HgNiCe in P-62m; PBEsol; cell volume per atom 20 Å^3/atom
TaLaMg2O6 in R-3, uniaxial strain ∥ [11-20]: +3%; r2SCAN+rVV10; cell volume per atom 13 Å^3/atom